DFT results

hydroxylated ($\bar{1}$11) surface of monoclinic HfO$_{2}$ with 2.3 terminal and 2.3 bridging OH groups per nm², surface O atom (bonded to 3 Hf, and to Hf of the adsorbate; 1.0 Å below the adsorbate-free surface's top heavy atom) beside the adsorbed product of the step O-H* + HfI4 → O-HfI3* + HI, coverage 0.76 per nm² by r2SCAN on r2SCAN+rVV10 geometries (remark: the product may have lower forms) -> net Bader charge of the oxygen atom in the ground state -1.34 e, Q$_{Bader}$ of O (final state, incl. core-hole charge) -0.83 e